First-principles data

Calculations on Mg3Rh2Ga3 (Cmcm, no. 63) with r2SCAN yield an absorption cross section per unit volume of a small sphere in water from 400 to 700 nm of 16 μm²/μm³ and an absorption cross section per unit volume of a small sphere in water from 700 to 1350 nm of 4.8 μm²/μm³.

Calculations on CrZnAl2 (P4/mmm, no. 123) with r2SCAN yield an absorption cross section per unit volume of a small sphere in water from 400 to 700 nm of 15 μm²/μm³ and an absorption cross section per unit volume of a small sphere in water from 700 to 1350 nm of 6.0 μm²/μm³.

Calculations on PdPtB (Pmn2_1, no. 31) with r2SCAN yield an absorption cross section per unit volume of a small sphere in water from 400 to 700 nm of 15 μm²/μm³ and an absorption cross section per unit volume of a small sphere in water from 700 to 1350 nm of 7.3 μm²/μm³.

With r2SCAN, we obtain for IrGe2 (Pnnm, no. 58) an absorption cross section per unit volume of a small sphere in water from 400 to 700 nm of 10 μm²/μm³ and an absorption cross section per unit volume of a small sphere in water from 700 to 1350 nm of 7.9 μm²/μm³.